Simulation summary

Calculations on gaseous TeF4 (name: tellurium tetrafluoride) with ωB97M-V without VV10//ωB97X-D3(BJ) yield a permanent electric dipole moment of 2.99 D.
With PBE0-D3(BJ), we obtain for gaseous GeH2(C2H4) a total dipole moment of 1.78 D, an energy of the highest-lying occupied molecular orbital of -6.24 eV, a calculated energy difference between the LUMO and the HOMO of 5.04 eV, a ZPE of 177.1 kJ/mol, a S°_298 of 297 J/(mol K) and a harmonic wavenumber of the strongest infrared band of 2005 1/cm.
Calculations on gaseous SnH3(NiPr2) with PBE0-D3(BJ) yield a total dipole moment of 0.71 D, an energy of the highest-lying occupied molecular orbital of -5.84 eV, a calculated energy difference between the LUMO and the HOMO of 5.53 eV, a ZPE of 563.6 kJ/mol, a S°_298 of 453 J/(mol K) and a harmonic wavenumber of the strongest infrared band of 702 1/cm.
Calculations on gaseous LaCp3(NH2Me) with PBE0-D3(BJ) yield a total dipole moment of 4.00 D, an energy of the highest-lying occupied molecular orbital of -5.67 eV, a calculated energy difference between the LUMO and the HOMO of 5.02 eV, a ZPE of 833.1 kJ/mol, a S°_298 of 591 J/(mol K) and a harmonic wavenumber of the strongest infrared band of 776 1/cm.
With scalar-relativistic r²SCAN, we obtain for an isolated neutral Mn–Zn atom pair (most stable electronic state found, plus sign indicates excess positive charge on the Zn side) a μ at 0.25 Å separation of -1.26 D, a μ at 0.3 Å separation of -0.46 D, a μ at 0.35 Å separation of -2.24 D, a μ at 0.4 Å separation of -2.75 D, a μ at 0.45 Å separation of -2.77 D and a μ at 0.5 Å separation of -2.37 D.
Calculations on gaseous Mg(NH2)(NEtMe) (name: amido(ethylmethylamido)magnesium) with ωB97M-V without VV10//ωB97X-D3(BJ) yield a permanent electric dipole moment of 0.64 D.
With ωB97M-V without VV10//ωB97X-D3(BJ), we obtain for gaseous BCl3(NCMe) (name: (acetonitrile)trichloroboron) a permanent electric dipole moment of 9.53 D.
Calculations on gaseous GeH3OCH3 with ωB97X-D3(BJ) yield a magnitude of the dipole moment of 1.27 D.
With ωB97X-D3(BJ), we obtain for gaseous Hacac (Hacac: acetylacetone (enol), acac: acetylacetonate) a magnitude of the dipole moment of 3.23 D.
With scalar-relativistic r²SCAN, we obtain for an isolated neutral Mg–Se atom pair (most stable electronic state found, plus sign indicates excess positive charge on the Se side) a μ at 0.2 Å separation of -0.59 D, a μ at 0.25 Å separation of -0.53 D, a μ at 0.3 Å separation of 0.25 D, a μ at 0.35 Å separation of 1.49 D, a μ at 0.4 Å separation of 1.74 D and a μ at 0.45 Å separation of 2.27 D.
Calculations on gaseous Pt(CO)3(py) (py: pyridine) with PBE0-D3(BJ) yield a total dipole moment of 6.18 D, an energy of the highest-lying occupied molecular orbital of -6.77 eV, a calculated energy difference between the LUMO and the HOMO of 5.09 eV, a ZPE of 298.9 kJ/mol, a S°_298 of 513 J/(mol K) and a harmonic wavenumber of the strongest infrared band of 2098 1/cm.
Calculations on gaseous BaI2 (name: barium diiodide) with ωB97M-V without VV10//ωB97X-D3(BJ) yield a permanent electric dipole moment of 6.26 D.